[r2SCAN] Pd diffusion along the coincidence interface of Rh(111) with Al-terminated α-Al2O3(0001), matched at 3:1 surface cells, rotated by 30°, Al2O3 strained by -2.2% and -2.2% (remark: this method missed its lab check; an idealized interface; the cell's two interfaces act on each other across the thin layer): ΔE_sub of Pd relative to the most stable Pd state there = 0.00 eV, energy of the Pd_Rh–v_Rh pair above the most favourable Pd configuration there = 0.93 eV